Computed values

Crystal	Method	Remark	Result
MoOI₃* dissociation to MoOI₂* + I* at the (321) surface of molybdenum	harmonic transition-state theory on r²SCAN+rVV10//rev-vdW-DF2	the same calculation in rev-vdW-DF2 missed its lab check on barriers; a pose with a barely broken bond is lower; the barrier may be too low, as DFT didn't follow the whole path	log10 of the forward rate constant in s⁻¹ (200 °C) 12.1; log10 of the forward rate constant in s⁻¹ (300 °C) 12.1; log10 of the forward rate constant in s⁻¹ (400 °C) 12.2
surface reaction CCHCHCHCCHC(ads) + O(ads) → CCHCCHCHCC(ads) + OH(ads) on Ru(101̄1)	harmonic transition-state theory on rev-vdW-DF2	this method missed its lab check on barriers	log10 of the forward rate constant in s⁻¹ (200 °C, per site at unit coverages) -4.2; log10 of the forward rate constant in s⁻¹ (300 °C, per site at unit coverages) -1.2; log10 of the forward rate constant in s⁻¹ (400 °C, per site at unit coverages) 1.0; log10 of the backward rate constant in s⁻¹ (300 °C, per site at unit coverages) 4.2